First-principles data

[DFT-PBEsol] LiBiO3 (space group R-3c), (11-20) surface, 10.9 Å film: electron affinity = 7.49 eV